Computed values

With RPBE//rev-vdW-DF2, we obtain for MoOI adsorbed on Si-terminated t-MoSi2(112) (remark: the same calculation in rev-vdW-DF2 missed its lab check on binding energies) a harmonic free energy of adsorption at 10 Pa (200 °C) of -3.16 eV, a harmonic free energy of adsorption at 10 Pa (300 °C) of -2.85 eV and a harmonic free energy of adsorption at 10 Pa (400 °C) of -2.55 eV.
Calculations on SiH2F2 adsorbed on Mo(321) with RPBE//rev-vdW-DF2 (remark: the same calculation in rev-vdW-DF2 missed its lab check on binding energies; some starts fell apart, so it may be short-lived) yield a harmonic free energy of adsorption at 10 Pa (200 °C) of -0.19 eV, a harmonic free energy of adsorption at 10 Pa (300 °C) of 0.06 eV and a harmonic free energy of adsorption at 10 Pa (400 °C) of 0.31 eV.
Calculations on Rh(111) with adsorbed CH3NCH2 with rev-vdW-DF2 (remark: this method missed its lab check on binding energies) yield a harmonic free energy of adsorption at 10 Pa (200 °C) of -0.40 eV, a harmonic free energy of adsorption at 10 Pa (300 °C) of -0.13 eV and a harmonic free energy of adsorption at 10 Pa (400 °C) of 0.15 eV.
With RPBE//rev-vdW-DF2, we obtain for AlH3 adsorbed on Ru(0001) (remark: the same calculation in rev-vdW-DF2 missed its lab check on binding energies) a harmonic free energy of adsorption at 10 Pa (200 °C) of -1.87 eV, a harmonic free energy of adsorption at 10 Pa (300 °C) of -1.64 eV and a harmonic free energy of adsorption at 10 Pa (400 °C) of -1.40 eV.
Calculations on TaBr3 adspecies on the Al termination of Al3Ta(110) with optB88-vdW//rev-vdW-DF2 (remark: the same calculation in rev-vdW-DF2 missed its lab check on binding energies) yield a harmonic free energy of adsorption at 10 Pa (200 °C) of -2.69 eV, a harmonic free energy of adsorption at 10 Pa (300 °C) of -2.39 eV and a harmonic free energy of adsorption at 10 Pa (400 °C) of -2.10 eV.